First-principles data

rhombohedral AlSe (space group R-3m, #166) / r²SCAN+SOC / spin-splitting energy ΔE (VB) 0.00 meV / valence-band spin-splitting coefficient α 0.00 eV Å / conduction-electron spin splitting 0.00 meV / conduction-band spin-splitting constant α 0.00 eV Å
tetragonal AgPd4Co (space group P4/mmm, #123) / r2SCAN / volume 14.7 A^3/atom
orthorhombic PdTl2Se2 (space group Pbam, #55) / r²SCAN+rVV10 / Tl 6s PDOS per atom integrated over occupied states 1.8 / centre of gravity of the occupied Tl 6s states with respect to the Fermi energy -5.50 eV / Tl 6p PDOS per atom integrated over occupied states 1.1 / Pd 4d PDOS per atom integrated over occupied states 9.0 / centre of gravity of the occupied Pd 4d states with respect to the Fermi energy -3.41 eV / Se 4p PDOS per atom integrated over occupied states 4.4
orthorhombic GaNiBO4 (space group Cmcm, #63) / r²SCAN+U / Pugh's ratio B/G 2.19 / speed of longitudinal sound waves 7.75 km s⁻¹ / speed of sound (transverse waves) 4.13 km s⁻¹ / Debye sound velocity vD 4.61 km s⁻¹ / Debye temperature 662 K / lower limit of lattice thermal conductivity 2.1 W/m·K